Calculated properties

Crystal; Case; Method; Remark; Result
substitutional Zr at the Ti site 5.1 Å below the Si/Ti-terminated TiSi(210) surface; axes b < c < a; RPBE on rescaled rev-vdW-DF2 geometries; the same calculation in rev-vdW-DF2 missed its lab check on pure metals; E_sub (Zr replacing Ti, solid Zr and Ti as references) -0.07 eV
Nb-doped stepped Rh(211) (one dopant atom on the Rh site 2.2 Å below the surface); -; r2SCAN+rVV10 on rescaled rev-vdW-DF2 geometries; "the same calculation in rev-vdW-DF2 missed its lab check on pure metals; the slab may have a lower magnetic state"; "E_sub (Nb replacing Rh, solid Nb and Rh as references) -2.27 eV; segregation energy relative to the equivalent site 4.5 Å below the surface (negative if this site is favored) -0.51 eV"
Ir in place of one Si atom 2.5 Å below the Si-terminated tetragonal MoSi2(112) surface; -; rev-vdW-DF2; this method missed its lab check on pure metals; "E_sub (Ir replacing Si, solid Ir and Si as references) 1.77 eV; segregation energy relative to the equivalent site 4.4 Å below the surface (negative if this site is favored) -0.85 eV"